Computed values

compound, space group, case, theory, remark, ballistic quantum conductance at ΔEF = -0.2 eV [G₀], ballistic quantum conductance at ΔEF = -0.1 eV [G₀], ballistic quantum conductance at ΔEF = +0.1 eV [G₀], ballistic quantum conductance at ΔEF = +0.2 eV [G₀]
Co, No. 194, "isolated [2-1-10] nanowire with a diameter of 0.46 nm, made, 4-atom repeat unit, axial transport at 300 K", RPBE on rescaled PBEsol geometries, not checked against measurements, 3.36, 3.63, 3.95, 3.12
Al, No. 225, "isolated [110] nanowire with a diameter of 1.28 nm, made, 23-atom repeat unit, axial transport at 300 K", r2SCAN, not checked against measurements, 22.6, 22.3, 22.7, 25.7